compound	space group	theory	result
BaZnGe	P-6m2	r²SCAN	Q$_{LSP}$ (−ε′/ε″) at 633 nm 0.15; solar absorptance of an opaque sample 55 %; daylight transmittance of a 10 nm film 45 %; width of the hyperbolic region 0.00 eV; absorptive part ε$_2$ of the interband dielectric function averaged from 800 to 2500 nm 15
ordered SnTe$_{0.75}$S$_{0.25}$	#166	r2SCAN+rVV10	Q$_{LSP}$ (−ε′/ε″) at 633 nm 0.10; solar absorptance of an opaque sample 34 %; daylight transmittance of a 10 nm film 9 %; width of the hyperbolic region 0.00 eV; absorptive part ε$_2$ of the interband dielectric function averaged from 800 to 2500 nm 37
BaSr4In2	R-3m	r²SCAN	Q$_{LSP}$ (−ε′/ε″) at 633 nm 0.14; solar absorptance of an opaque sample 51 %; daylight transmittance of a 10 nm film 38 %; width of the hyperbolic region 0.00 eV; absorptive part ε$_2$ of the interband dielectric function averaged from 800 to 2500 nm 24
CaYGa	#194	r²SCAN	Q$_{LSP}$ (−ε′/ε″) at 633 nm 0.07; solar absorptance of an opaque sample 46 %; daylight transmittance of a 10 nm film 30 %; width of the hyperbolic region 0.00 eV; absorptive part ε$_2$ of the interband dielectric function averaged from 800 to 2500 nm 27
BaSbBr	#11	r2SCAN+rVV10	Q$_{LSP}$ (−ε′/ε″) at 633 nm 0.09; solar absorptance of an opaque sample 61 %; daylight transmittance of a 10 nm film 49 %; width of the hyperbolic region 0.00 eV; absorptive part ε$_2$ of the interband dielectric function averaged from 800 to 2500 nm 12
CsTe2O6	Fd-3m	r²SCAN	Q$_{LSP}$ (−ε′/ε″) at 633 nm 0.50; solar absorptance of an opaque sample 66 %; daylight transmittance of a 10 nm film 95 %; absorptive part ε$_2$ of the interband dielectric function averaged from 800 to 2500 nm 11
Sc$_3$Ir$_4$In	#166	r²SCAN	Q$_{LSP}$ (−ε′/ε″) at 633 nm 0.33; solar absorptance of an opaque sample 40 %; daylight transmittance of a 10 nm film 35 %; width of the hyperbolic region 0.00 eV; absorptive part ε$_2$ of the interband dielectric function averaged from 800 to 2500 nm 67
SmMgIn	P-62m	r²SCAN	Q$_{LSP}$ (−ε′/ε″) at 633 nm 0.05; solar absorptance of an opaque sample 41 %; daylight transmittance of a 10 nm film 20 %; width of the hyperbolic region 0.00 eV; absorptive part ε$_2$ of the interband dielectric function averaged from 800 to 2500 nm 36